Calculated properties

formula; symmetry; case; method; result; measured
RbSbO₂; #15; -; DFT (r2SCAN); "theoretical density 4.71 g/cm³; energy relative to the most stable decomposition products -37 meV/atom; energy of cohesion 3.88 eV/atom"; -
NaMo₂(P₂O₇)₂; #1; -; r2SCAN+U; "theoretical density 3.39 g/cm³; energy relative to the most stable decomposition products -5 meV/atom"; -
AlSi₆As; #160; -; r2SCAN+rVV10; "theoretical density 2.68 g/cm³; energy relative to the most stable decomposition products 163 meV/atom; energy of cohesion 4.45 eV/atom"; -
TiTa₂Fe₈Al; #156; -; DFT (r2SCAN); "theoretical density 9.29 g/cm³; energy relative to the most stable decomposition products 45 meV/atom; energy of cohesion 5.26 eV/atom; DOS at E_F 0.54 per eV per atom"; -
TaMnP; #62; -; DFT (r2SCAN); "theoretical density 11.16 g/cm³; energy relative to the most stable decomposition products -57 meV/atom; energy of cohesion 5.64 eV/atom; DOS at E_F 0.49 per eV per atom"; -
NH₄MgPO₄·H₂O; #7; no spin; r2SCAN+U+rVV10; theoretical density 2.24 g/cm³; (NH4)MgPO4(H2O) (dittmarite, Pmn21): density = 2.19 g/cm³
LiIr₂O₆; #136; -; DFT (r2SCAN); "theoretical density 8.73 g/cm³; energy relative to the most stable decomposition products 5 meV/atom; energy of cohesion 4.69 eV/atom; DOS at E_F 0.52 per eV per atom"; -
Ca₃Hf₂O₇; #63; -; DFT (r2SCAN); "theoretical density 6.06 g/cm³; energy relative to the most stable decomposition products 54 meV/atom; energy of cohesion 6.77 eV/atom"; -
ScP₅; #11; -; r2SCAN+rVV10; "theoretical density 2.99 g/cm³; energy relative to the most stable decomposition products 25 meV/atom; energy of cohesion 4.20 eV/atom"; -
UCo5; R-3m; -; DFT (r2SCAN); "theoretical density 11.23 g/cm³; energy relative to the most stable decomposition products 35 meV/atom; energy of cohesion 4.87 eV/atom; DOS at E_F 0.85 per eV per atom"; -
Zr₃S₄; #65; -; DFT (r2SCAN); "theoretical density 4.84 g/cm³; energy relative to the most stable decomposition products 54 meV/atom; energy of cohesion 5.94 eV/atom; DOS at E_F 0.48 per eV per atom"; -
AgGaMo₂O₈; #15; -; DFT (r2SCAN); "theoretical density 5.99 g/cm³; energy relative to the most stable decomposition products 14 meV/atom; energy of cohesion 5.13 eV/atom"; -